Computed values

At the DFT (r2SCAN) level, rhombohedral K2Ti(BO3)2 in R-3m shows a density of 3.11 g/cm³, an energy above competing phases of 3 meV/atom and a cohesive energy of 5.97 eV/atom.
At the DFT (r2SCAN) level, hexagonal Al2(HPO3)3 (aluminum phosphite) in P63/m shows a density of 2.56 g/cm³, an energy above competing phases of -17 meV/atom and a cohesive energy of 5.17 eV/atom.
According to r2SCAN+D4, monoclinic GaICl4 in C2/c has a density of 2.90 g/cm³ and an energy above competing phases of 24 meV/atom.
According to r2SCAN+rVV10, monoclinic K3AuTe2 in C2/c has a density of 4.16 g/cm³ and a cohesive energy of 2.87 eV/atom.
According to DFT (r2SCAN), trigonal NaBa2N in P-3m1 has a density of 3.54 g/cm³, an energy above competing phases of 4 meV/atom, a cohesive energy of 2.92 eV/atom and a states at Fermi level of 0.57 per eV per atom.
At the DFT (r2SCAN) level, tetragonal CuCl (copper(I) chloride) in I41/amd shows a density of 3.85 g/cm³, an energy above competing phases of 69 meV/atom and a cohesive energy of 3.13 eV/atom. Measurements on CuCl (F-43m) find a cohesive energy of 143 kcal/mol (four-coordinate structure). Measurements on CuCl (cubic, F-43m) find a density of 4.14 g/cm³ (298 K).
According to r2SCAN+rVV10, tetragonal SrY4As4 in I4/mmm has a density of 4.95 g/cm³, an energy above competing phases of 37 meV/atom, a cohesive energy of 5.10 eV/atom and a states at Fermi level of 0.25 per eV per atom.
According to DFT (r2SCAN), tetragonal silver mercury iodide has a density of 5.74 g/cm³, an energy above competing phases of -4 meV/atom and a cohesive energy of 1.94 eV/atom. When it is measured, the density is 5.93 g/cm³.
According to DFT (r2SCAN), hexagonal HfRh6Si4 in P-6m2 has a density of 9.79 g/cm³, an energy above competing phases of -6 meV/atom, a cohesive energy of 6.19 eV/atom and a states at Fermi level of 0.33 per eV per atom.
At the r2SCAN+rVV10 level, Hg2As3Br in C2/c shows a density of 7.68 g/cm³, an energy above competing phases of -36 meV/atom and a cohesive energy of 2.23 eV/atom.
According to r2SCAN+U, triclinic Sr2CoSbO6 in P-1 has a density of 6.06 g/cm³ and an energy above competing phases of 5 meV/atom.
According to DFT (r2SCAN), cubic Na3NbO4 (sodium orthoniobate) in I-43m has a density of 3.89 g/cm³, an energy above competing phases of -102 meV/atom and a cohesive energy of 5.06 eV/atom. In experiments on Na3NbO4 (monoclinic, C2/m), the density is 3.84 g/cm³.